Computed values

Compound, Symmetry, Case, Theory, Largest screened d-shell local moment in the paramagnetic phase [Bohr magnetons], Largest instantaneous d-shell magnetic moment [Bohr magnetons], m*/m_band
CrFe₂Ni, P4/mmm, under 2.5 GPa, PBEsol+DMFT, 1.191, 2.386, 2.610
Ru₂PtPd, P4/mmm, -, PBEsol+DMFT, 0.336, 1.640, 1.270